- gaseous PdOF, name: fluorooxopalladium: r2SCAN-D4//ωB97X-D3(BJ) (remark: the doublet is spin-contaminated, so the true gap may differ much) E$_{el}$(doublet) − E$_{el}$(quartet) 0.21 eV
- amorphous indium gallium zinc oxide with an atomic ratio of In:Ga:Zn = 2:1:1, In atom (neighbours O at 2.05, 2.06, 2.25 and 2.47 Å; H at 1.79 Å; nearest metal In at 3.05 Å; 1.79 Å from the defect) at an O vacancy holding two H (charge 0; as two H on metals; the missing O was bonded to 4 In; nearest metals In at 1.9 Å, In at 2.4 Å, In at 2.6 Å, In at 3.5 Å and In at 3.6 Å): r2SCAN ΔSCF (remark: not checked against measurements; a learned potential made the glass; includes a lasting rearrangement of the glass) ΔBE(In 3d) relative to the In mean in the defect-free film 0.64 eV
- CoSi$_{2}$ (cobalt disilicide) in Fm$\bar{3}$m, unsupported Ø 0.85 nm nanowire with [100] axial orientation, made, modeled as a periodic Co$_{8}$Si$_{16}$ cell of 24 atoms: PBEsol on rescaled r2SCAN geometries (remark: functionals differ widely on its moments) max. site magnetic moment 0.00 Bohr magnetons
- N dopant at the O site of amorphous Ga-Zn-O with cation ratio Ga:Zn = 2:1, site: O, original coordination: 3 Ga (1.86, 1.92, 2.02 Å), Fermi level: CBM, reference states: ½N$_{2}$ and ½O$_{2}$: HISS (remark: a learned potential made the glass; not checked against measurements, and a related check on crystals missed; one site in one model) formation energy in charge state -1 2.99 eV
- gas-phase dissociation GaMe(SH) → Ga(SH) + CH3: B2GP-PLYP-D3(BJ)//ωB97X-D3(BJ) (remark: not checked against measurements) BDE at 0 K 1.12 eV
- gaseous Pt(CO)3⁺, doublet, cation of: tricarbonylplatinum: ωB97X-D3(BJ) Hirshfeld atomic charge of Pt 0.40 e, Hirshfeld partial charge on each coordinated CO 0.20 e, spin population (Hirshfeld) of the platinum atom 0.71, Hirshfeld spin density on each carbonyl ligand 0.09
- dissociative electron attachment to gas-phase AlH$_{2}$(NiPr$_{2}$) yielding H⁻ and AlH(NiPr$_{2}$): r2SCAN-D4//ωB97X-D3(BJ) (remark: not checked against measurements) thermochemical threshold at 0 K 2.76 eV
- Mo(NtBu)2(NMe2)2 adsorbed on bare Ru(0001), adsorbed as the whole molecule, 0.63 per square nanometre: r2SCAN+rVV10 (remark: partly dissociated, with a bond stretched by over 18%) largest change in d(C–H) from the free to the adsorbed molecule 0.040 Å
- bare W(110), reaction [C2H3O2]* + Zr(NMe2)4 → NMe2* + [C2H3O2]Zr(NMe2)3* (Zr(NMe2)4 = tetrakis(dimethylamido)zirconium) at a full inhibitor layer of acetic acid (bound by AcOH → C2H3O2* + ½ H2; 7.4 per nm²), less one molecule per cell,, 1.48 nm² cell: r2SCAN+rVV10 (remark: not checked against measurements; from a constrained structure, not a true saddle) ΔE‡ relative to the separated reactants 4.32 eV, activation barrier from the adsorbed state 4.88 eV
- gaseous hexacarbonylmolybdenum (Mo(CO)6), C atom (bonded to O and Mo; one of 6 alike), isolated molecule: r2SCAN+rVV10 C-O bond distance 1.14 Å, C-Mo bond distance 2.05 Å
- product complex of the gas-phase ligand exchange Ru(acac)2(CO)2 + Si2H6 → RuH(acac)(CO)2 + CH3C(O)CHC(CH3)OSiH2SiH3, singlet; acac: acetylacetonate: ωB97M-V//ωB97X-D3(BJ) (remark: not checked against measurements) enthalpy change from the free reactants at 298 K -29.7 kJ/mol
- freestanding (110)-oriented tetragonal Hf$_{0.5}$Zr$_{0.5}$O$_{2}$ (P42/nmc) thin film with a thickness of 6 cation layers, (hkl) in the 3.6 × 3.6 × 5.2 Å cell setting, Hf/Zr ordered in alternate planes, in-plane ε$_{xx}$ = ε$_{yy}$ = -1.5%, no adsorbates: r2SCAN+rVV10 (remark: not checked against measurements; it may have no barrier to the lower form; only metastable) average bond distance in metal layer 1 counting inward from the surface (mean of top and bottom) 2.065 Å, average bond distance in metal layer 2 counting inward from the surface (mean of top and bottom) 2.140 Å, average bond distance in metal layer 3 counting inward from the surface (mean of top and bottom) 2.147 Å
- lithium- and vanadium-codoped wurtzite AlN, with 16.7% and 16.7% of cation sites occupied, respectively, fully relaxed, single Al$_{32}$Li$_{8}$V$_{8}$N$_{48}$ SQS: r2SCAN (remark: the same calculation in HSE06 missed its lab check; a structure wasn't relaxed in its final electronic state; a structure has almost no gap, so the k-mesh may be too coarse) computed electronic band gap (counting any defect levels) 0.05 eV
- electron-impact ion-pair formation from gas-phase BeF$_{2}$ giving BeF⁺ and F⁻: B2GP-PLYP-D3(BJ)//ωB97X-D3(BJ) (remark: not checked against measurements) thermochemical threshold at 0 K 12.83 eV
- gas-phase dissociative ionization e⁻ + Ru(dmbd)(CO) → Ru(CO)⁺ + dmbd + 2 e⁻, dmbd: 2,3-dimethylbutadiene: B2GP-PLYP-D3(BJ)//ωB97X-D3(BJ) (remark: not checked against measurements) thermochemical threshold at 0 K 10.65 eV
- a-Ga-Zn-O (cation ratio Ga:Zn = 5:1), O atom (bonded to 3 Ga; 2.89 Å from the defect) at interstitial H (charge -1; as H on metal; nearest metals Ga at 1.6 Å, Ga at 2.1 Å, Ga at 3.0 Å, Ga at 3.1 Å and Zn at 3.3 Å): r2SCAN (remark: not checked against measurements; a learned potential made the glass; usually not the lowest form at this charge; includes a lasting rearrangement of the glass; without the cell's charged background, about 0.2 eV higher per unit of positive charge; with the core hole its sign may differ) initial-state ΔBE(O 1s) vs. the O mean in the defect-free film 0.38 eV, initial-state contribution to the O 1s binding energy shift, referenced to the same atom with no defect present -0.04 eV
- clean monoclinic HfO$_{2}$($\bar{1}$11) surface, C atom (in C6H16NSi; bonded to 3 H and C; one of 4 alike) of reacted SiH3(NiPr2) (split into C6H16NSi (on O) and H (on Hf)), coverage = 0.76/nm2: r2SCAN ΔSCF on r2SCAN+rVV10 geometries (remark: not checked against measurements; other products may be lower) C 1s core-level shift (CLS) from the line of C with bonds to 3 H and to C in gas-phase SiH$_{3}$(NiPr$_{2}$) -0.16 eV, C 1s chemical shift in the initial-state approximation, referenced to carbon bonded to 3 H and one C in the free SiH$_{3}$(NiPr$_{2}$) molecule 0.85 eV, final-state contribution to the C 1s core-level shift relative to C bonded to 3 H and C in gas-phase SiH$_{3}$(NiPr$_{2}$) -1.01 eV
- amorphous fluorinated silicon oxide (SiOF) with 7 at.% fluorine (simulation cell Si$_{36}$F$_{8}$O$_{68}$), one NH3 molecule, bottleneck of one cell, ring = 8 Si + 8 O, d(bottleneck center–nearest atom) = 2.28 Å in the unperturbed host, guest–host d$_{min}$ = 2.07 Å for H···O: r2SCAN+rVV10 (remark: not checked against measurements; the glass is a bond-switching model) permeation activation energy E$_{P}$ (maximum along the most favorable pathway through the glass, measured from the free gas) 0.09 eV, diffusion barrier (highest point on the lowest-barrier path through the glass, relative to the lowest-energy site) 0.72 eV, zero-point energy (ZPE) correction to the energy barrier for permeation 0.09 eV
- H$_{2}$SO$_{4}$-promoted Si–N hydrolysis of the silicon nitride model cluster Si(NH$_{2}$)$_{3}$-NH$_{2}$ in water, 3 more waters included explicitly, 1 mol dm⁻³ etchant with its components already associated, proceeds associatively: ωB97M-V/C-PCM//B3LYP-D4 (remark: this method missed its lab check) ΔG$_{RC}$ relative to isolated reactants (T = 25 °C) -39.8 kJ/mol, activation free energy from the separated reactants to the first transition state (Si–O bond formation) at 25 °C -34.4 kJ/mol, relative Gibbs energy of intermediate 1 (adduct, 25 °C, separated reactants = 0) -64.8 kJ/mol, G$_{rel}$ of intermediate 2 (adduct, 25 °C, reference: reactants at infinite separation) -100.4 kJ/mol, Gibbs energy ΔG of transition state 3 (involving 2 hydrogen transfers) at 25 °C referenced to the reactants at infinite separation -82.4 kJ/mol, G(INT3, adduct) − G(separated reactants) at 25 °C -111.1 kJ/mol
- V_O defect in amorphous In-Ga oxide, In/Ga = 1/1, N = 180 atoms, sample 7, E$_{F}$ − E$_{CBM}$ = 0, with respect to ½O$_{2}$: HSE06 (remark: a learned potential made the glass; not checked against measurements) defect formation energy at the lowest-energy site, q = 0 2.28 eV
- alpha-quartz silica in P3$_{2}$21, complex of substitutional phosphorus on the silicon site and substitutional boron on the silicon site (P$_{\mathrm{Si}}$–B$_{\mathrm{Si}}$), charge 0, C1 symmetry, local vibrational mode: the 2nd highest of 6: r2SCAN (remark: its lab check passed, but had no case like this) ω$_{harm}$ 1321 cm⁻¹, mode wavenumber in the harmonic approximation (defect B as B-10 rather than B-11) 1353 cm⁻¹
- pair of neutral Rh and Pb atoms in vacuum, most stable electronic state found, E = 0 for the dissociated atoms: scalar-relativistic r2SCAN (remark: not checked against measurements) V(r = 0.9 Å) 485.2 eV, V(r = 1 Å) 307.6 eV
- the gas-phase reaction ZnH(OtBu) → Zn(OtBu) + H: a collision-limit estimate on ωB97M(2)//PBE0-D3(BJ) (remark: not checked against measurements) upper limit of log10 k∞ (k∞ in s⁻¹) at 200 °C -21.0, upper limit of log10 k∞ (k∞ in s⁻¹) at 300 °C -14.5, upper limit of log10 k∞ (k∞ in s⁻¹) at 400 °C -9.9
- Si$_{2}$H$_{6}$ adsorbed on the Mo(110) surface precovered with 8.0 × 10^14 O atoms/cm², A = 1.12 nm²: RPBE//rev-vdW-DF2 (remark: the same calculation in rev-vdW-DF2 missed its lab check on clean surfaces; the layer rearranges into a higher form than its reference, and a lower one may exist; an adsorbate has partly split; an adsorbed state may be short-lived; it may split as it lands) adsorption energy, with more negative values meaning stronger binding -1.06 eV